[PBE0-D3(BJ) on r²SCAN+rVV10 geometries] amorphous Zn2SiO4, reaction Si-O + HF → Si-F + H-O of one molecule with one Si-O bond, at one 1.63 Å bond picked as typical, with the attacked Si bonded to 4 O, and the leaving O to 1 Si and 2 Zn at angles of 122° and 129° to the bond (remark: barely checked against measurements; a learned potential made the glass; other bonds change too; probably about 0.2 eV too low, to judge by coupled cluster on molecules; the search is unsure in glasses with a metal; a higher saddle may lie on the way): reaction barrier measured from the free molecule and the empty glass = 1.49 eV
[RPBE//r²SCAN+rVV10] amorphous SiO2 surface with 4.1 fluorine atoms per square nanometer, etch step (*O)2SiF2 + HF(g) + HF(g) → (*O)SiF3 + *OH + HF(g) (HF breaking the Si-O back bond, with a second HF as the proton's relay), site: Si, initial bonds: F 1.56 Å, F 1.58 Å, O 1.60 Å, O 1.61 Å, bond broken: 1.61 Å, cell area: 1.45 nm² (remark: r2SCAN+rVV10 missed its lab check on barriers; one patch of a glass that a learned potential made; one site of one small amorphous model; the surface is metastable, as it has a lower form): E_TS (relative to separated reactants) = 0.73 eV, backward barrier from the surface-bound products = 1.03 eV
[rev-vdW-DF2//r²SCAN+rVV10] amorphous HfO2 with 6.7 OH per nm², reaction O-H* + HfCp2Cl2 → O-Hf(C5H5)Cl2* + CpH (HfCp2Cl2 = dichlorobis(cyclopentadienyl)hafnium) at a full inhibitor layer of (dimethylamino)trimethylsilane (bound by SiMe3(NMe2) + H* → SiC3H9* + C2H7N; 2.5 per nm²), less one molecule per cell,, 1.19 nm² cell (remark: not checked against measurements; from a constrained structure, not a true saddle; one patch of a glass that a learned potential made): apparent activation energy relative to the separated reactants = 1.52 eV, energy barrier with respect to the adsorbed state = 2.47 eV, shift of the transition-state energy by the inhibitor, inhibited less uninhibited surface, each at its best site = 1.94 eV
[optB88-vdW//r²SCAN+rVV10] Ru(0001) (clean surface), reaction Hf(NMe2)4 → Hf(NMe2)3* + NMe2* (Hf(NMe2)4 = tetrakis(dimethylamido)hafnium) at a full inhibitor layer of benzaldehyde (bound by benzaldehyde → C7H5O* + ½ H2; 2.5 per nm²), less one molecule per cell,, 1.57 nm² of surface per supercell (remark: not checked against measurements; the inhibitors move aside, over an unknown barrier): apparent activation energy relative to the separated reactants = 0.37 eV, energy barrier with respect to the adsorbed state = 1.38 eV, shift of the transition-state energy by the inhibitor, inhibited less uninhibited surface, each at its best site = 2.93 eV, reaction energy with the products still adsorbed, referenced to the separated reactants = -1.51 eV
[HSE06-D3(BJ)//r²SCAN+rVV10] amorphous Al2O3 with 7.2 OH per nm², reaction O-H* + MoO2Cl2 → O-MoO2Cl* + HCl at a full inhibitor layer of tris(dimethylamino)(methyl)silane (bound by SiMe(NMe2)3 + H* → SiC5H15N2* + C2H7N; 1.8 per nm²), less one molecule per cell,, 1.11 nm² cell (remark: not checked against measurements; one patch of a glass that a learned potential made; other bonds change too; the slab has a lower form): apparent activation energy relative to the separated reactants = -1.06 eV, energy barrier with respect to the adsorbed state = 0.48 eV, reaction energy with the products still adsorbed, referenced to the separated reactants = -1.62 eV, ΔE, separated reactants → separated products = -0.91 eV
[optB88-vdW//r²SCAN+rVV10] bare TiN(100), reaction [C6H6N]* + RuCp2 → C5H5* + [C6H6N]Ru(C5H5) (RuCp2 = bis(cyclopentadienyl)ruthenium) at a full inhibitor layer of aniline (bound by aniline → C6H6N* + ½ H2; 4.5 per nm²), 1.78 nm² cell (remark: not checked against measurements; from a constrained structure, not a true saddle): apparent activation energy relative to the separated reactants = 4.32 eV
[rev-vdW-DF2//r²SCAN+rVV10] amorphous Si3N4 surface with 4.3 NH2 nm⁻² and 4.3 NH nm⁻², reaction Mo(CO)6 → MoC6O6(NH2)* (in which the surface's Si-N bond parts, with what it took from the surface in brackets) at a full inhibitor layer of pivalic acid (bound by tBuCOOH + NH2* → C5H9O2* + NH3; 3.4 per nm²), 1.16 nm² of surface per supercell (remark: not checked against measurements; from a constrained structure, not a true saddle; its edge-sharing tetrahedra may be unusually reactive; one patch of a glass that a learned potential made; the slab has a lower form): apparent activation energy relative to the separated reactants = 5.00 eV, energy barrier with respect to the adsorbed state = 5.31 eV, shift of the transition-state energy by the inhibitor, inhibited less uninhibited surface, each at its best site = 3.96 eV
[HSE06-D3(BJ)//r²SCAN+rVV10] hydroxylated ZrO2(-111) in the monoclinic phase, with 4.5 bridging OH/nm², reaction O-H* + Zr(NMe2)4 → O-Zr(NMe2)3* + HNMe2 (Zr(NMe2)4 = tetrakis(dimethylamido)zirconium) at a full inhibitor layer of acetic acid (bound by AcOH + OH* → C2H3O2* + H2O; 4.5 per nm²), less one molecule per cell,, 1.33 nm² of surface per supercell (remark: not checked against measurements; an unconfirmed saddle): apparent activation energy relative to the separated reactants = -1.10 eV, energy barrier with respect to the adsorbed state = 0.03 eV, shift of the transition-state energy by the inhibitor, inhibited less uninhibited surface, each at its best site = 1.70 eV